Simulation summary

## vapor-phase conversion of InCl₃ and GeH₄ into InHCl₂ and GeH₃Cl by exchange of ligands
CCSD(T)//ωB97X-D3(BJ) results
remark: not checked against measurements; its basis overbinds saddles with such heavy atoms, so the barrier is probably too low
singlet TS enthalpy relative to isolated reactants (T = 298 K): 83.9 kJ mol⁻¹

## gas-phase abstraction by Cl from Co(acetylacetonate)2, giving Co(CH₃C(O)CHC(CH₂)O)(acetylacetonate) + HCl, acac: acetylacetonate
PW6B95-D3(BJ)//ωB97X-D3(BJ) results
remark: the same calculation in ωB97M-V missed its lab check on activation energies
activation enthalpy at 298 K (from separated reactants, quintet path): -27.3 kJ/mol

## the gas-phase reaction CH3CH2NH2 → C2H4 + NH3
optB88-vdW//PBE0-D3(BJ) results
remark: the same calculation in ωB97M-V missed its lab check on main-group barriers
transition-state enthalpy relative to reactants at 298 K, one step: 258.6 kJ mol⁻¹

## gas-phase formation of Mo(SiCl₃)F₄ and HF from MoF₅ and SiHCl₃ by silylation
ωB97M-V//ωB97X-D3(BJ) (ωB97X-V for some structures) results
remark: not checked against measurements
H(TS) − H(separated reactants) at 298 K on the doublet (S = 1/2) surface: 153.7 kJ mol⁻¹

## Rh(Me-amd)(CO)₂(g) + NH₂(g) → Rh(CH₃NC(CH₂)NCH₃)(CO)₂(g) + NH₃(g), Me-amd: N,N'-dimethylacetamidinate
r2SCAN-D4//ωB97X-D3(BJ) results
remark: the same calculation in ωB97M-V missed its lab check on activation energies
H(TS) − H(separated reactants) at 298 K on the doublet (S = 1/2) surface: 3.4 kJ mol⁻¹

## gas-phase reaction CoCp(CO)2 + Si(OH)(OSiH3)3 → Co(OH)(CO)2 + Si(OSiH3)3(cyclo[CHCHCHCHCH]), second reactant: a molecular model of a lone silanol; surface modeled: silica
PBE0-D3(BJ)//ωB97X-D3(BJ) results
remark: not checked against measurements; the saddle lies below the separated products; another of the model's groups binds in the highest saddle, which may lie too low
298 K activation enthalpy for the triplet channel measured from the separated-reactant asymptote: 146.9 kJ mol⁻¹

## homogeneous gas-phase protolytic reaction between WH(CH₃)₅ and H₂ producing WH₂(CH₃)₄ and CH₄
PBE0-D3(BJ)//ωB97X-D3(BJ) results
remark: the same calculation in ωB97M-V missed its lab check on activation energies
singlet TS enthalpy relative to isolated reactants (T = 298 K): 21.6 kJ mol⁻¹

## vapor-phase reaction Cp₂MoH₂ + TiCl₄ ⟶ Cp₂Mo(H)Cl + TiHCl₃
r2SCAN-D4//ωB97X-D3(BJ) results
remark: not checked against measurements; the saddle lies below the separated products
singlet TS enthalpy relative to isolated reactants (T = 298 K): 86.2 kJ mol⁻¹

## homogeneous gas-phase protolytic reaction between MoO₂I₂ and H₂O₂ producing MoO₂(OOH)I and HI
ωB97M-V//ωB97X-D3(BJ) results
remark: this method missed its lab check on activation energies
singlet TS enthalpy relative to isolated reactants (T = 298 K): 41.1 kJ mol⁻¹

## the gas-phase protolysis SnH2(CH3)2 + H2 → SnH3(CH3) + CH4
PW6B95-D3(BJ)//ωB97X-D3(BJ) results
remark: the same calculation in ωB97M-V missed its lab check on activation energies
singlet TS enthalpy relative to isolated reactants (T = 298 K): 274.6 kJ mol⁻¹

## gas-phase protolysis Ru(MeCp)2 + N2H4 → Ru(NH2NH)(MeCp) + MeCpH, MeCpH: 1-methylcyclopentadiene
PBE0-D3(BJ)//ωB97X-D3(BJ) results
remark: the same calculation in ωB97M-V missed its lab check on activation energies; the saddle lies below the separated products; part of the path wasn't followed, so the barrier may be higher
singlet TS enthalpy relative to isolated reactants (T = 298 K): 179.6 kJ mol⁻¹

## homogeneous gas-phase protolytic reaction between MoCl₂F₄ and HCl producing MoCl₃F₃ and HF
r2SCAN-D4//ωB97X-D3(BJ) results
remark: the same calculation in ωB97M-V missed its lab check on activation energies
singlet TS enthalpy relative to isolated reactants (T = 298 K): 73.8 kJ mol⁻¹

## homogeneous gas-phase protolytic reaction between Ti(NH₂)₃F and NH₃ producing Ti(NH₂)₄ and HF
PW6B95-D3(BJ)//ωB97X-D3(BJ) results
remark: the same calculation in ωB97M-V missed its lab check on activation energies; the saddle lies below the separated products
singlet TS enthalpy relative to isolated reactants (T = 298 K): 73.3 kJ mol⁻¹

## the gas-phase protolysis GeH4 + HBr → GeH3Br + H2
PW6B95-D3(BJ)//ωB97X-D3(BJ) results
remark: the same calculation in ωB97M-V missed its lab check on activation energies
singlet TS enthalpy relative to isolated reactants (T = 298 K): 152.3 kJ mol⁻¹

## gas-phase protolysis ScCp2Cl + CH3OH → Sc(CH3O)CpCl + CpH
PW6B95-D3(BJ)//ωB97X-D3(BJ) results
remark: the same calculation in ωB97M-V missed its lab check on activation energies; the saddle lies below the separated products
singlet TS enthalpy relative to isolated reactants (T = 298 K): 29.9 kJ mol⁻¹

## homogeneous gas-phase protolytic reaction between GeH₄ and CH₃CH(CH₃)OH producing GeH₃OCH(CH₃)₂ and H₂
ωB97M-V//ωB97X-D3(BJ) results
remark: this method missed its lab check on activation energies
singlet TS enthalpy relative to isolated reactants (T = 298 K): 175.3 kJ mol⁻¹

## homogeneous gas-phase protolytic reaction between B(CH₃)₂(OCH₃) and CH₃OH producing B(CH₃)(OCH₃)₂ and CH₄
PW6B95-D3(BJ)//ωB97X-D3(BJ) results
remark: the same calculation in ωB97M-V missed its lab check on activation energies
singlet TS enthalpy relative to isolated reactants (T = 298 K): 117.1 kJ mol⁻¹

## gas-phase protolysis TiCp(OH)2Cl + H2O → TiCp(OH)3 + HCl
ωB97M-V//ωB97X-D3(BJ) results
remark: this method missed its lab check on activation energies; the saddle lies below the separated products
singlet TS enthalpy relative to isolated reactants (T = 298 K): 21.5 kJ mol⁻¹

## MoO₂F₂(g) + HN(CH₃)₂(g) → MoO₂(N(CH₃)₂)F(g) + HF(g)
ωB97M-V//ωB97X-D3(BJ) results
remark: this method missed its lab check on activation energies
singlet TS enthalpy relative to isolated reactants (T = 298 K): 23.7 kJ mol⁻¹

## the gas-phase addition RuOF4 + HBr → Ru(OH)BrF4
PW6B95-D3(BJ)//ωB97X-D3(BJ) results
remark: not checked against measurements; spin-contaminated; part of the path wasn't followed, so the barrier may be higher; a far lower saddle may exist
298 K activation enthalpy for the triplet channel measured from the separated-reactant asymptote: 108.6 kJ mol⁻¹

## gas-phase reaction Hf(CH3)2Cp2 + cyclo[OSiH2OSiH2OSiH2OSiH2] → Hf(OSiH2OSiH2OSiH2OSiH2(cyclo[CHCHCHCHCH]))(CH3)2Cp, second reactant: a molecular model of a siloxane ring of four Si; surface modeled: silica
PBE0-D3(BJ)//ωB97X-D3(BJ) results
remark: not checked against measurements; another of the model's groups binds in the highest saddle, which may lie too low
singlet TS enthalpy relative to isolated reactants (T = 298 K): 145.0 kJ mol⁻¹

## gas-phase protolysis Ni(EtCp)2 + N2H4 → Ni(NH2NH)(EtCp) + EtCpH, EtCpH: 1-ethylcyclopentadiene
PW6B95-D3(BJ)//ωB97X-D3(BJ) results
remark: the same calculation in ωB97M-V missed its lab check on activation energies
298 K activation enthalpy for the triplet channel measured from the separated-reactant asymptote: 129.2 kJ mol⁻¹

## gas-phase reaction of the precursor Ir(acac)(cod) with the co-reactant CH₃CH₂I, giving Ir(C₂H₅)(acac)(cod)I by oxidative addition, acac: acetylacetonate, cod: 1,5-cyclooctadiene
r2SCAN-D4//ωB97X-D3(BJ) results
remark: the same calculation in ωB97M-V missed its lab check on activation energies; backside and radical paths weren't searched
singlet TS enthalpy relative to isolated reactants (T = 298 K): 106.8 kJ mol⁻¹

## the gas-phase silylation MoO2Br2 + Si2Cl6 → MoO2(SiCl3)Br + SiBrCl3
PBE0-D3(BJ)//ωB97X-D3(BJ) results
remark: not checked against measurements
singlet TS enthalpy relative to isolated reactants (T = 298 K): 216.0 kJ mol⁻¹